Calculated properties

We ran optB88-vdW//rev-vdW-DF2 on nickel–ligand bond scission Ni(CH₃C(O)CC(CH₃)O)* → Ni* + CH₃C(O)CC(CH₃)O* on Al/Ni-terminated NiAl(110) (remark: the same calculation in rev-vdW-DF2 missed its lab check; no saddle was found on the path) and found that its barrier along the proposed path, relative to the adsorbed reactant is 0.36 eV.

When the reaction Ti(NH)Cl* → Ti(HCl)N* on N/Ti-terminated TiN(100) is calculated with optB88-vdW//rev-vdW-DF2 (remark: the same calculation in rev-vdW-DF2 missed its lab check; probably too high; no saddle, and the path may rise further; a reactant or product has no intact minimum), the barrier along the proposed path, relative to the adsorbed reactant is 3.01 eV.

We ran RPBE//rev-vdW-DF2 on the reaction Ru(acac)2(CO)* → Ru(acac)2* + CO* on Ru(10-11) (acac: acetylacetonate) (remark: an earlier saddle may be higher; no saddle was found on the path; the top lies below the separated reactants or products) and found that its barrier along the proposed path, relative to the adsorbed reactant is -0.23 eV.

We ran r2SCAN+rVV10//rev-vdW-DF2 on the reaction CF2* → CF* + F* on W(110) (remark: the same calculation in rev-vdW-DF2 missed its lab check; no saddle, as the path falls straight to the products) and found that its barrier along the proposed path, relative to the adsorbed reactant is 0.11 eV.

We ran rev-vdW-DF2 on SiH₄* → SiH₃* + H* on Rh(111) precovered with 4.0 Cl/nm² (1.01 nm² cell) (remark: this method missed its lab check on clean surfaces' barriers; an adsorbed state may be short-lived; it may split as it lands; no saddle was found on the path; further bonds break past the saddle) and found that its barrier along the proposed path, relative to the adsorbed reactant is 0.07 eV.

We ran r2SCAN+rVV10//rev-vdW-DF2 on the reaction Al(Cp)* → Al* + (Cp)* on Al-terminated θ-CuAl2(001) (remark: the same calculation in rev-vdW-DF2 missed its lab check; no saddle was found on the path) and found that its barrier along the proposed path, relative to the adsorbed reactant is 0.68 eV and its highest energy on the proposed pathway, relative to the vapor-phase reactant is -0.87 eV.

When the surface reaction SiH₂Cl₂(ads) → SiH₂Cl(ads) + Cl(ads) on ScSi(010) with mixed Sc/Si termination (c < a < b) is calculated with rev-vdW-DF2 (remark: this method missed its lab check; it probably has a faster way to split; no saddle was found on the path), the barrier along the proposed path, relative to the adsorbed reactant is 0.00 eV and the highest energy on the proposed pathway, relative to the vapor-phase reactant is -2.33 eV.

When the reaction Al(CH3CH(CH2)CH3)Cl2* → AlCl2* + CH3CH(CH2)CH3* on Al/Co-terminated CoAl(110) is calculated with r2SCAN+rVV10//rev-vdW-DF2 (remark: the same calculation in rev-vdW-DF2 missed its lab check; no saddle, as the path falls straight to the products; the slab's lower magnetic state isn't used), the barrier along the proposed path, relative to the adsorbed reactant is 0.02 eV and the highest energy on the proposed pathway, relative to the vapor-phase reactant is -2.16 eV.

We ran r2SCAN+rVV10//rev-vdW-DF2 on the surface reaction SiI₂CH₂CHCH₂_ads → CH₂CHCH₂_ads + SiI₂_ads at the Ni/Si-terminated (111) surface of NiSi (remark: the same calculation in rev-vdW-DF2 missed its lab check; no saddle was found on the path) and found that its barrier along the proposed path, relative to the adsorbed reactant is 1.40 eV.

We ran rev-vdW-DF2 on SiH₂Cl₂_ad → SiHCl₂_ad + H_ad on TiSi₂(021) (C49 phase, Si termination, axes b > c > a) (remark: this method missed its lab check; no saddle was found on the path) and found that its barrier along the proposed path, relative to the adsorbed reactant is 0.04 eV and its highest energy on the proposed pathway, relative to the vapor-phase reactant is -0.29 eV.

We ran optB88-vdW//rev-vdW-DF2 on H₂(ads) → 2 H(ads) on Ir(111) with 6.8 preadsorbed I atoms per nm² (1.03 nm² cell) (remark: the same calculation in rev-vdW-DF2 missed its lab check on clean surfaces' barriers; an adsorbed state may be short-lived; getting through the layer probably has a higher barrier; no saddle was found on the path) and found that its barrier along the proposed path, relative to the adsorbed reactant is 0.31 eV.

When the reaction Mo(CH2CHCH2)Cp(CO)2* → Mo(CH2CHCH2)Cp(CO)* + CO* on Mo(110) precovered with 11.4 H per nm² (1.75 nm² cell) is calculated with r2SCAN+rVV10//rev-vdW-DF2 (remark: the same calculation in rev-vdW-DF2 missed its lab check on clean surfaces' barriers; an adsorbed state may be short-lived; no saddle, as the path falls straight to the products), the barrier along the proposed path, relative to the adsorbed reactant is 0.25 eV.

When the decomposition of adsorbed SiH₂N(C(CH₃)(NCH₃))(CH₃) to adsorbed Me-amd and SiH₂ on Ni-terminated δ-phase Ni₂Si(100) (lattice parameters b < a < c) (Me-amd: N,N'-dimethylacetamidinate) is calculated with optB88-vdW//rev-vdW-DF2 (remark: the same calculation in rev-vdW-DF2 missed its lab check; no saddle was found on the path), the barrier along the proposed path, relative to the adsorbed reactant is 0.44 eV.

When the reaction Al(CH3CH(CH2)CH3)(Cp)* → Al(Cp)* + CH3CH(CH2)CH3* on Al-terminated γ-TiAl(110) is calculated with optB88-vdW//rev-vdW-DF2 (remark: the same calculation in rev-vdW-DF2 missed its lab check; no saddle, as the path falls straight to the products), the barrier along the proposed path, relative to the adsorbed reactant is 0.03 eV.

We ran RPBE//rev-vdW-DF2 on the surface reaction Al(CH₃)₂I_ads → Al(CH₃)₂_ads + I_ads on single-crystal Cu(111) (remark: no saddle was found on the path) and found that its barrier along the proposed path, relative to the adsorbed reactant is 0.06 eV and its highest energy on the proposed pathway, relative to the vapor-phase reactant is -0.42 eV.

We ran rev-vdW-DF2 on the reaction SiN(CH3)2* → N(CH3)2* + Si* on Si-terminated tetragonal WSi2(112) (remark: this method missed its lab check; no saddle, as the path falls straight to the products; the top lies below the separated reactants or products) and found that its barrier along the proposed path, relative to the adsorbed reactant is -0.08 eV.